First-principles data

When Y<sub>3</sub>Zn<sub>2</sub>Ga (space group No. 164) is calculated with PBEsol, the calculated band gap is 0.00 eV.